First-principles data

crystal, space group, system, theory, result
chrysoberyl (beryllium aluminium oxide), -, (210) facet, r²SCAN+rVV10, surface energy σ 2.40 J m-2
rhombohedral GdBN2, "R-3c, rhombohedral", -, r²SCAN+rVV10, calculated band gap 2.59 eV
triclinic Tl2GeSe3, "P-1, triclinic", -, r²SCAN+rVV10, shear modulus 8 GPa; E-modulus 22 GPa
tetragonal PtCu2Zn, "P4/mmm, tetragonal", -, r2SCAN, "transport spin polarization (negative if minority spins dominate) 0.00 %; minimum plasma frequency over all directions 4.89 eV; maximum directional plasma frequency ωp,max 7.36 eV; ρλ 12.4 10⁻¹⁶ Ω m²; ρ0λ along the optimal transport axis 10.4 10⁻¹⁶ Ω m²; resistivity–mean free path product along the least favorable axis 20.5 10⁻¹⁶ Ω m²"